At the LDA level, an atomically thin sheet of SnGeSe2 in P2_1/m, #11 (1 layer) shows a VBM depth below vacuum of 5.01 eV.

At the HSE06@PBE level, an atomically thin sheet of HfSSe in C2/m, #12 (1 layer) shows a VBM depth below vacuum of 6.33 eV.